Calculated properties

Task: estimate the r2SCAN result for Snᵢ diffusion in orthorhombic CMo₂ (Pbcn) (a < c < b) (remark: not checked against measurements).
Answer: migration barrier (along [001]) 0.87 eV, migration barrier (in all three dimensions) 2.02 eV and solution energy at the highest saddle (against bulk Sn) 8.34 eV

Task: estimate the HSE06 result for wurtzite ZnO alloyed with Co at 33.3% of the cation sites (unstressed, disorder represented by a single Zn₃₂Co₁₆O₄₈ quasirandom cell) (remark: not checked against measurements; an electronic state is unsure).
Answer: static permittivity perpendicular to c (at fixed strain) 8.10 and static permittivity along c (at fixed strain) 8.75

Task: estimate the rev-vdW-DF2 result for subsurface interstitial O under the ferromagnetic Co(0001) surface (the most weakly bound atom of an adsorbed layer of 4.2 O atoms/nm² (2 per cell), with the others left on the surface, most stable site up to 2.15 Å deep).
Answer: vibrational frequency of O in the fixed host (lowest of three modes) 383 cm⁻¹, vibrational frequency of O in the fixed host (middle of three modes) 490 cm⁻¹ and vibrational frequency of O in the fixed host (highest of three modes) 558 cm⁻¹

Task: estimate the r2SCAN on PBEsol geometries result for amorphous Ni48Al12C40 (melt-quenched) (remark: some light atoms bonded to each other; not fully relaxed; a learned potential made the glass).
Answer: density of states at the Fermi level 0.38 states/(eV atom)

Q: What does PW6B95-D3(BJ)//ωB97X-D3(BJ) give for the reactant complex of the gas-phase protolysis Mo((CH3)3CN)2Cl2 + N2H4 → Mo((CH3)3CN)2(NH2NH)Cl + HCl (singlet spin state) (remark: not checked against measurements)?
A: The enthalpy at 298 K relative to the separated reactants is -73.4 kJ/mol.

Task: estimate the LAK + Landauer transport result for H solute at the Σ5 (310)[001] STGB in bcc W (interstitial, 3.15 solute atoms/nm²) (remark: the same calculation in r2SCAN missed its lab check on pure metals' clean boundaries; may not be converged).
Answer: specific resistance added to the clean boundary's -0.060 fΩ m², specific resistance 1.22 fΩ m², mean electron reflection probability 48.3 % and Landauer conductance per area 0.3959 ×10¹⁵ S/m²

Task: estimate the HSE06 on r2SCAN geometries result for an O atom (bonded to 1 Ga and 3 Zn; to 1 Ga and 2 Zn without the defect; 3.54 Å from the defect) at an O vacancy with one H 2.1 Å away (charge +1; as H on metal; the missing O was bonded to 3 Ga; the metals nearest to the vacant site are Ga at 1.9 Å, Ga at 2.2 Å, Ga at 2.4 Å, Zn at 2.6 Å and Zn at 2.7 Å) in amorphous GaZnO_x (Ga/Zn = 1/2) (remark: such values missed their lab check; a learned potential made the glass).
Answer: quadrupole coupling C_Q of ¹⁷O 3.13 MHz

Q: What does r2SCAN + transition-state theory with a kT/h prefactor give for a C dangling bond back-bonded to three Si atoms near the interface of SiO₂ on the polar (0001) and (000-1) faces of 4H-SiC (0.8 Å into the 4H-SiC from interface 2, the C face, (000-1), of 4H-SiC against SiO2, total charge 0, reaction: C-H + HCl → C-Cl + H2) (remark: one path at one site in one model; an end point may not be fully relaxed; the products have a lower arrangement; not checked against measurements)?
A: The log10 of the zero-point-corrected reverse rate per second (at 125 °C) is -2.4 and the log10 of the zero-point-corrected reverse rate per second (at 400 °C) is 4.1.

Q: What does r2SCAN give for the Cl_P defect in zinc blende GaP (F-43m) (total magnetic moment 1 μB for q = +1 and 0 μB for q = 0) (remark: one charge is never the lowest (negative U); one vibration describes it poorly; such values missed their lab check)?
A: The effective phonon energy (charge +1, along the +1/0 configuration coordinate) is 13 meV, the Huang Rhys factor (charge 0, from the geometry of charge +1) is 22 and the effective phonon energy (charge 0, along the +1/0 configuration coordinate) is 18 meV.

Task: estimate the r2SCAN+rVV10 result for (Sb + Li)-doped rutile TiO₂ (16-f.u. cell, Ti sites substituted with 3 Sb and 1 Li) (most stable configuration found, cell and ions fully relaxed, C2 symmetry, ideal rutile axes (a ≤ b)) (remark: not checked against measurements; the rutile cell can't hold a distortion that may lower it).
Answer: lattice constant a 4.610 Å, lattice constant b 4.613 Å, lattice constant c 2.987 Å, volume per formula unit 31.76 Å³ and largest deviation of a cell angle from 90° 0.4 degrees

Task: estimate the r2SCAN+rVV10 on rescaled rev-vdW-DF2 geometries result for atomic fluorine occupying a subsurface interstice of silicon/titanium-terminated TiSi(210) (axes b < c < a, 1.0 F atoms/nm², most stable site up to 2.15 Å deep) (remark: the same calculation in rev-vdW-DF2 missed its lab check on pure metals; a host atom moved far off its site).
Answer: absorption energy (F taken from gaseous HF minus ½ H2, negative if exothermic) 1.31 eV and energy relative to F on the surface 2.88 eV

Q: What does r2SCAN give for an O atom (bonded to 2 Ga and 2 Zn; 2.53 Å from the defect) at an O vacancy (charge +2; the missing O was bonded to 1 Ga and 2 Zn; nearest metals Zn at 1.8 Å, Ga at 2.4 Å, Zn at 2.5 Å, Zn at 2.7 Å and Ga at 2.8 Å) in amorphous In-Ga-Zn oxide (In:Ga:Zn = 1:3:6) (remark: such values missed their lab check; a learned potential made the glass; includes a lasting rearrangement of the glass)?
A: The quadrupole coupling C_Q of ¹⁷O is 2.45 MHz and the field-gradient asymmetry η is 0.51.

Q: What does r2SCAN+rVV10 with HSE06 band edges give for the Cuᵢ defect in α-MoO₃ (best-case growth conditions for incorporation, μ_Cu = -0.31 eV with the elemental standard state as zero) (remark: a lower state may be missing; not checked against measurements)?
A: The formation energy with Fermi level at valence band top (charge +3) is -4.08 eV, the formation energy with Fermi level at valence band top (charge +2) is -3.62 eV, the formation energy with Fermi level at valence band top (charge +1) is -1.77 eV, the formation energy with Fermi level at valence band top (charge 0) is 1.38 eV and the formation energy with Fermi level in mid gap is -0.37 eV.

Q: What does ωB97X-D3(BJ) give for the pre-reaction complex of the gas-phase protolysis Hf(CH₃O)₂Cl₂ + CH₃OH → Hf(CH₃O)₃Cl + HCl (singlet spin state)?
A: The H-Cl distance (bond that the reaction forms) is 2.62 Å and the H-Cl Mayer bond order (bond that the reaction forms) is 0.03.

Task: estimate the LAK on r2SCAN geometries result for an O atom (bonded to 2 Ga and 2 Zn; to 2 Ga and 1 Zn without the defect; 2.91 Å from the defect) at an O vacancy holding two H (charge +2; as one H on metal and a hydroxyl; the missing O was bonded to 2 Ga and 1 Zn; nearest metals Ga at 1.5 Å, Zn at 2.4 Å, Ga at 2.5 Å, Zn at 3.1 Å and Zn at 3.3 Å) in amorphous GaZnO_x (Ga/Zn = 1/1) (remark: such values missed their lab check; a learned potential made the glass).
Answer: quadrupole coupling C_Q of ¹⁷O -2.58 MHz

Task: estimate the PBEsol on HSE06 geometries result for the Be_C defect in cubic diamond (C) (charge -1, spin 1/2, about C3v symmetry, nucleus: C with 3 C at 1.50 Å and 1 Be at 1.79 Å, with the most spin).
Answer: isotropic ¹³C hyperfine coupling a 76.6 MHz, axial ¹³C hyperfine coupling b (A∥ = a + 2b) 40.0 MHz and net spin on the atom (in its Voronoi cell) 0.332 electrons

Q: What does r2SCAN+rVV10 give for cubic rocksalt (B1) GaN with beryllium and zirconium substituting 4.17% and 4.17% of the cations, respectively (unstressed, disorder represented by a single Ga₄₄Be₂Zr₂N₄₈ quasirandom cell) (remark: not checked against measurements)?
A: The lattice constant a is 4.231 Å.

Q: What does CCSD(T)//ωB97X-D3(BJ) give for the gas-phase dissociation TeCl(OtBu) → Te(OtBu) + Cl (remark: not checked against measurements)?
A: The bond dissociation energy at 0 K is 2.73 eV.

Task: estimate the r2SCAN-D4/SMD//B3LYP-D4 result for Si-Si bond cleavage in Si(OH)₃-SiH₂SiH₃ (a cluster model of silicon) by F⁻ in aqueous solution (3 additional explicit water molecules, 1 M etchant, associative mechanism) (remark: this method missed its lab check).
Answer: Gibbs energy of the product complex relative to the separated reactants (25 °C) -83.1 kJ/mol

Q: What does rev-vdW-DF2 give for the band of the In-O stretch of O bonded to Al, Ga and In (mixed with the bend of OH bonded to Al and In; one mode per cell) at the reacting site before the step O-H* + O-AlMe2* → (O)2AlMe* + CH4 (earlier: AlMe3 monomer binds at O-H and loses Me as CH4) on a-InGaZnO₄ terminated by OH at an areal density of 6.9 nm⁻² (A_cell = 1.2 nm²) (remark: one small patch, and a learned potential made the glass)?
A: The mean length of the stretching bonds is 2.140 Å.

Task: estimate the rev-vdW-DF2 result for H(ads) on CoSi₂(111) (Si termination, CH₃ precoverage 5.4 nm⁻²) (lateral cell area: 1.12 nm²) (remark: the surface itself rearranges).
Answer: shortest bond from adsorbate H to surface Si 1.51 Å

Q: What does r2SCAN give for interstitial O near the interface of amorphous ZrO2 on amorphous Al2O3 (2.7 Å into the amorphous ZrO2 from interface 1, bonded to 1 Al + 1 O at charge +2, bonded to 3 Al at charge -2) (remark: one site in one model; includes a wider rearrangement of the stack; the defect moves or rebonds away from this site; not converged with the cell's size; its depth differs with its charge; the same calculation in HSE06 missed its lab check)?
A: The effective correlation energy U (charge 0) is 0.98 eV and the effective correlation energy U (charge -1) is -0.53 eV.

Task: estimate the optB88-vdW//rev-vdW-DF2 result for the reaction chd* → cyclo[CH2CHCHCHCHCH]* + H* on Ru(0001) precovered with 1.9 chd per nm² (1.59 nm² cell, chd: 1,3-cyclohexadiene) (remark: the same calculation in rev-vdW-DF2 missed its lab check on clean surfaces' barriers; any barrier to entering the layer is left out).
Answer: energy of the transition state relative to the gas-phase reactant -1.75 eV

Q: What does DD-PBE0 on HSE06 geometries give for the Sr_La–Hf_La complex in hexagonal La₂O₃ (charge +1, spin 1/2, about C1 symmetry, nucleus: Hf with 5 O at 2.01 to 2.12 Å, part of the defect, 3.1 Å from the atom with the most spin) (remark: a lower, rearranged state exists)?
A: The net spin on the atom (in its Voronoi cell) is -0.011 electrons.

Task: estimate the r2SCAN result for the Hᵢ defect in tetragonal O₄SiZr (I4₁/amd) (charge -1, C2h symmetry, local vibrational mode: the highest of 2).
Answer: share of the mode's kinetic energy (on the defect's H) 0.97 and angle of the motion from the c axis (for the defect's H) 60 degrees

Q: What does TASK on r2SCAN geometries give for cubic SrTiO3 (Pm-3m) with Sb on 6.25% of the Ti sites (1.0×10²¹ cm⁻³) (periodic array of neutral dopants, at the undoped r2SCAN lattice, no spin-orbit coupling) (remark: not checked against measurements; forms that distort the whole host were lower)?
A: The shift on doping of the lowest level into which the valence band edge splits is -0.192 eV, the spectral weight of the lowest level into which the valence band edge splits is 20 %, the shift on doping of the second-lowest level into which the valence band edge splits is -0.052 eV and the spectral weight of the second-lowest level into which the valence band edge splits is 79 %.

Q: What does PBEsol on r2SCAN geometries give for Cr solute in orthorhombic MoN (Pnma) (element-rich limits at μ_i = μ_i(pure element) or where a vacancy formation energy reaches zero, other compounds neglected) (remark: not checked against measurements; the perfect host can distort, which makes this less sure; this route is in doubt)?
A: The equilibrium activation energy of diffusion as an interstitial, from its most stable site (Mo-rich) is 7.98 eV and the equilibrium activation energy of diffusion as an interstitial, from its most stable site (N-rich) is 9.05 eV.

Q: What does HSE06 on r2SCAN geometries give for Cl on Te's site at the Te core of the 30° Shockley partial in ZnTe (F-43m) (Burgers vector 1/6⟨112⟩, line along ⟨110⟩, glide plane (111), lowest core structure found, one defect per 17.3 Å of line) (remark: the same calculation in r2SCAN missed its lab check in Si; includes the potential of a charged line, which depends on the cell)?
A: The binding energy to the dislocation (positive if they attract, charge +1) is 1.35 eV.

Q: What does rev-vdW-DF2 give for Zn-precovered Rh(111) (15.9 Zn per nm²) with adsorbed RhCl(CO)₂ (lateral cell area: 1.01 nm²) (remark: it may split as it lands)?
A: The shortest bond from adsorbate Rh to surface Zn is 2.54 Å, the shortest bond from adsorbate Cl to surface Zn is 2.33 Å, the Rh-C bond length within the adsorbate is 1.90 Å, the C-O bond length within the adsorbate is 1.16 Å and the Rh-Cl bond length within the adsorbate is 2.62 Å.

Task: estimate the DLPNO-CCSD(T)/CBS//B3LYP-D4 plus ωB97M-V/SMD solvation result for F⁻ attack on the Si-Si bond of SiH₃-SiH₃ in aqueous solution (silicon cluster model) (6 additional explicit water molecules, 1 M etchant, associative mechanism) (remark: this method missed its lab check; in ωB97M-V/SMD it lies below a neighboring minimum, so is no barrier from that side).
Answer: Gibbs energy of the fourth transition state relative to the separated reactants (H transfer, 25 °C) 85.1 kJ/mol

Task: estimate the PBEsol ΔSCF on HSE06+D3(BJ) geometries result for an added F atom (bonded to 1 Hf at 1.94 Å; 0.5 Å into the amorphous HfO2 from the interface) at an O vacancy with added F (charge +1; 0.5 Å into the amorphous HfO2 from the interface) in a stack of monolayer WSe₂ capped with amorphous HfO₂ (remark: atoms' shifts narrowly missed their lab check; one small model of the interface; includes a wider rearrangement of the stack; atoms move off their sites).
Answer: core-level F 1s binding energy (from the valence band maximum of monolayer WSe2, calibrated to one measured line) 683.72 eV

Q: What does HISS give for a near-interface Si vacancy at SiO₂ on Si(001) (model 3) (4.9 Å into Si from interface 1, 4-fold Si-coordinated site) (remark: one site in one model; one charge is only metastable; the same calculation in HSE06 missed its lab check)?
A: The transition level above valence band of Si (+2/+1) is -0.19 eV.